Task: estimate the rev-vdW-DF2 result for the band of the bend of CH bonded to two C and Ru (mixed with the C-C stretch of CH bonded to two C and Ru; the 3rd highest in wavenumber of 6 such; 2 modes per cell) at the reacting site after the step RuCp2 → Ru(C5H5)* + C5H5* on bare W(110) (1.1 nm² cell) (remark: not checked against measurements; the product may have lower forms).
Answer: infrared intensity I⊥ (per cell, field perpendicular to the surface plane) 0.2 km/mol